DFT results

- gaseous SiMe3(CH2tBu): PBE0-D3(BJ) min. d(Si-C) (central atom–ligand) 1.878 angstrom, longest Si-C bond length, centre to ligand 1.891 angstrom, intrinsic atomic orbital (IAO) charge of the central Si atom 1.17 e, Bader charge of the central Si atom 2.83 e
- gaseous SiMe2(nPr), name: dimethyl(propyl)silicon: ωB97X-D3(BJ) shortest center-to-ligand Si-C distance 1.882 angstrom, longest center-to-ligand Si–C distance 1.889 angstrom, smallest ∠(C–Si–C) 109 deg, ∠(C–Si–C)_max 110 deg
- gaseous Si(allyl)(OMe)3: PBE0-D3(BJ) min. d(Si-C) (central atom–ligand) 1.864 angstrom, longest Si-C bond length, centre to ligand 3.747 angstrom, min. d(Si-O) (central atom–ligand) 1.626 angstrom, longest Si-O bond length, centre to ligand 1.641 angstrom, intrinsic atomic orbital (IAO) charge of the central Si atom 1.70 e, Bader charge of the central Si atom 3.17 e
- SiC (P63mc), 4H polytype, in tension along [2-1-10], other stresses relaxed: r²SCAN d_min(Si–C) at peak stress (neighbor pairs of the unstrained lattice) 1.86 angstrom, d_max(Si–C) at peak stress over pairs that are neighbors at zero strain 2.18 angstrom
- gaseous SiCpF2⁺, singlet, rearranged, cation of: (cyclopentadienyl)difluorosilicon: ωB97X-D3(BJ) d_min(Si–C) 1.890 angstrom, d_min(Si–F) 1.554 angstrom
- gaseous SiMe2(tBu)⁺, singlet, cation of: (tert-butyl)dimethylsilicon: ωB97X-D3(BJ) shortest center-to-ligand Si-C distance 1.828 angstrom, longest center-to-ligand Si–C distance 1.842 angstrom, smallest ∠(C–Si–C) 118 deg, ∠(C–Si–C)_max 122 deg
- gaseous SiMe2Ph⁺, singlet, cation of: dimethyl(phenyl)silicon: ωB97X-D3(BJ) shortest center-to-ligand Si-C distance 1.793 angstrom, longest center-to-ligand Si–C distance 1.829 angstrom, smallest ∠(C–Si–C) 117 deg, ∠(C–Si–C)_max 122 deg
- gaseous SiCpMe3⁺, doublet, cation of: (cyclopentadienyl)trimethylsilane: ωB97X-D3(BJ) shortest center-to-ligand Si-C distance 1.853 angstrom, longest center-to-ligand Si–C distance 3.637 angstrom, smallest ∠(C–Si–C) 113 deg, ∠(C–Si–C)_max 114 deg, min ∠(C–Si–Cp) 83 deg, largest C–Si–cyclopentadienyl angle 115 deg
- gaseous Si(CH3)3(N(C(CH3)(NCH3))(CH3)): PBE0-D3(BJ) d_min(Si-C) 1.870 angstrom, largest Si-C bond distance 1.88 angstrom
- gaseous SiMe2(nBu)⁺, singlet, cation of: butyldimethylsilicon: ωB97X-D3(BJ) shortest center-to-ligand Si-C distance 1.833 angstrom, longest center-to-ligand Si–C distance 1.839 angstrom, smallest ∠(C–Si–C) 117 deg, ∠(C–Si–C)_max 120 deg
- gaseous SiMe3(OCH2CF3)⁺, doublet, cation of: trimethyl(2,2,2-trifluoroethoxy)silane: ωB97X-D3(BJ) shortest center-to-ligand Si-C distance 1.833 angstrom, longest center-to-ligand Si–C distance 2.192 angstrom, r(Si-O) 1.608 angstrom, smallest ∠(C–Si–C) 98 deg, ∠(C–Si–C)_max 121 deg, min ∠C-Si-O 100 deg
- gaseous SiCpH2⁺, singlet, cation of: (cyclopentadienyl)dihydridosilicon: ωB97X-D3(BJ) shortest center-to-ligand Si-C distance 1.929 angstrom, longest center-to-ligand Si–C distance 2.975 angstrom, central atom–ligand distance d(Si–H) 1.473 angstrom, smallest Cp(centroid)–Si–H angle 92 deg, largest cyclopentadienyl–Si–H angle 148 deg, θ(H–Si–H) 120 deg